a (110)-oriented Pd3RhSc4 surface (No. 123) (11.3 Å film) was studied in r²SCAN (remark: doubtful), where its mean density of states in a window of roughly ±0.2 eV centred on EF equals 0.601 states/eV per atom. Within LDA, Mg_Sn^{×} in LaMgSn (No. 194) (36-atom cell, from the pure elements) (remark: doubtful: it includes the strain energy of another functional's geometry) is found to have a formation energy of 1.56 eV.